a 4-layer stack of H-MoTe2 in AbA BcB CaC AbA stacking, sites lettered from the bottom, anions in capitals, in an applied vertical field D/ε0, positive upward, atoms held fixed, steps are vacuum above minus below, without the applied field's own drop by DFT (LDA) (remark: not checked against measurements) → electrostatic potential step Δφ at -2 V/nm -5276.1 mV, electrostatic potential step Δφ at -1 V/nm -2742.3 mV, electrostatic potential step Δφ at -0.4 V/nm -1222.4 mV, electrostatic potential step Δφ at 0 V/nm -209.0 mV, electrostatic potential step Δφ at 0.4 V/nm 804.3 mV, electrostatic potential step Δφ at 1 V/nm 2324.0 mV
two-layer SnSe<sub>2</sub> with antiparallel alignment and atomic planes ordered AbC AcB from bottom to top, sites lettered from the bottom, anions in capitals, in an applied vertical field D/ε0, positive upward, atoms held fixed, steps are vacuum above minus below, without the applied field's own drop by r2SCAN+rVV10 (remark: not checked against measurements) → electrostatic potential step Δφ at -2 V/nm -2110.8 mV, electrostatic potential step Δφ at -1 V/nm -1046.8 mV, electrostatic potential step Δφ at -0.4 V/nm -408.7 mV, electrostatic potential step Δφ at 0 V/nm 16.7 mV, electrostatic potential step Δφ at 0.4 V/nm 442.3 mV, electrostatic potential step Δφ at 1 V/nm 1080.3 mV
an antiparallel bilayer of WS2 on MoS2 in AbA CbC stacking, sites lettered from the bottom, anions in capitals, strained to a common lattice, in an applied vertical field D/ε0, positive upward, atoms held fixed, steps are vacuum above minus below, without the applied field's own drop by HSE06 on r2SCAN+rVV10 geometries (remark: not checked against measurements) → electrostatic potential step Δφ at -2 V/nm -1996.4 mV, electrostatic potential step Δφ at 0 V/nm 21.7 mV, electrostatic potential step Δφ at 2 V/nm 2040.5 mV
α-In2Se3-type monolayer of In2Se3 in its polar form, the polar form is taken with its fourfold metal below and sixfold above, in an applied vertical field D/ε0, positive upward, atoms held fixed, steps are vacuum above minus below, without the applied field's own drop by r2SCAN+rVV10 (remark: not checked against measurements) → electrostatic potential step Δφ at -2 V/nm -3038.7 mV, electrostatic potential step Δφ at -1 V/nm -2200.7 mV, electrostatic potential step Δφ at -0.4 V/nm -1697.9 mV, electrostatic potential step Δφ at 0 V/nm -1362.6 mV, electrostatic potential step Δφ at 0.4 V/nm -1027.4 mV, electrostatic potential step Δφ at 1 V/nm -524.3 mV
a 4-layer stack of MoSe2 in AbA BcB CaC AbA stacking, sites lettered from the bottom, anions in capitals, in an applied vertical field D/ε0, positive upward, atoms held fixed, steps are vacuum above minus below, without the applied field's own drop by r2SCAN+rVV10 (remark: not checked against measurements) → electrostatic potential step Δφ at -2 V/nm -4618.1 mV, electrostatic potential step Δφ at -1 V/nm -2382.6 mV, electrostatic potential step Δφ at -0.4 V/nm -1041.9 mV, electrostatic potential step Δφ at 0 V/nm -148.1 mV, electrostatic potential step Δφ at 0.4 V/nm 745.7 mV, electrostatic potential step Δφ at 1 V/nm 2086.3 mV
polar Ab Bc configuration of parallel bilayer BN, sites lettered from the bottom, anions in capitals, in an applied vertical field D/ε0, positive upward, atoms held fixed, steps are vacuum above minus below, without the applied field's own drop by HSE06 on r2SCAN+rVV10 geometries (remark: not checked against measurements) → electrostatic potential step Δφ at -2 V/nm -699.4 mV, electrostatic potential step Δφ at 0 V/nm 108.7 mV, electrostatic potential step Δφ at 2 V/nm 918.3 mV
α-In2Se3-type monolayer of Ga2S3 in its polar form, the polar form is taken with its fourfold metal below and sixfold above, in an applied vertical field D/ε0, positive upward, atoms held fixed, steps are vacuum above minus below, without the applied field's own drop by DFT-PBEsol (remark: not checked against measurements) → electrostatic potential step Δφ at -2 V/nm -2973.1 mV, electrostatic potential step Δφ at -1 V/nm -2225.8 mV, electrostatic potential step Δφ at -0.4 V/nm -1777.3 mV, electrostatic potential step Δφ at 0 V/nm -1478.1 mV, electrostatic potential step Δφ at 0.4 V/nm -1178.9 mV, electrostatic potential step Δφ at 1 V/nm -730.0 mV
an antiparallel bilayer of SnS2 in AbC AcB stacking, sites lettered from the bottom, anions in capitals, in an applied vertical field D/ε0, positive upward, atoms held fixed, steps are vacuum above minus below, without the applied field's own drop by DFT (LDA) (remark: not checked against measurements) → electrostatic potential step Δφ at -2 V/nm -1927.7 mV, electrostatic potential step Δφ at -1 V/nm -950.6 mV, electrostatic potential step Δφ at -0.4 V/nm -364.5 mV, electrostatic potential step Δφ at 0 V/nm 26.3 mV, electrostatic potential step Δφ at 0.4 V/nm 417.2 mV, electrostatic potential step Δφ at 1 V/nm 1003.3 mV